DFT results

According to r²SCAN, Zr$_2$Sn$_6$AsTe$_{15}$ (R3m) has a density of states within about 0.4 eV of the Fermi energy of 0.505 states/eV per atom.
According to r²SCAN, a neutral aluminum vacancy ($\mathrm{V_{Al}}$) (next to 8 Al, 1 Nb and 3 Ti) in TiNbAl$_6$ (C2/m) (24-atom simulation cell) has a density of states within about 0.4 eV of the Fermi energy of 0.448 states/eV per atom.
At the r²SCAN level, NiRh$_3$Cu$_2$Al$_2$ (Fmm2) (remark: doubtful: it includes the strain energy of another functional's geometry) shows an E$_f$ of -0.31 eV/atom.
According to PBEsol, a (110) film of LiZnN (about 10 Å thick, with In for the outermost Li) has a CBM depth below vacuum of 3.02 eV.
According to WC, NbTa$_2$Si$_6$ (C222) has a density of states within about 0.4 eV of the Fermi energy of 0.309 states/eV per atom.
According to BKS (force field), a (110) slab of rutile-type silicon dioxide (film thickness 11.8 Å) has a surface energy σ of 2.92 J/m². In experiments on SiO2 (phase not stated), the mean surface energy is 0.307 J/m² (silica).
At the r2SCAN+D3(BJ) level, gallium-site mercury ($\mathrm{Hg_{Ga}}$) (site 2 of 4) in Ga$_4$TeSe$_2$S (P3m1) (on 1 of 16 sublattice sites) (remark: doubtful: the moment doesn't fit the electron count, so bands are partly filled on this k-mesh) shows a total magnetization of the cell of 0.559 Bohr magnetons and a max. atomic spin moment m$_s$ of 0.035 Bohr magnetons.
According to PBE, CaSeO3 (Pnma) has a mean atomic volume of 15.0 Å³ per atom.
At the r2SCAN+D3(BJ) level, a (11$\bar{2}$0) slab of MgGeN$_2$ (magnesium germanium nitride) (R3m) (film thickness 9.6 Å) shows an ionization potential (IP) of 5.05 eV.
At the PBEsol level, a (11$\bar{2}$0) slab of MgZnO$_2$ (P3m1) (film thickness 6.5 Å) shows a CBM depth below vacuum of 3.59 eV.
At the LDA level, SnBiSbTe$_4$ (R3m) shows a frequency of the lowest Γ-point optical mode (negative values denote imaginary frequencies) of 35.49 cm^-1.
At the r2SCAN+rVV10 level, a two-dimensional structure of GeCrTe$_3$ (R$\bar{3}$) (2L) shows a calculated band gap of 0.61 eV. Experiment gives bulk GeCrTe3 (R-3) a band gap of 0.6 eV (indirect, approximate).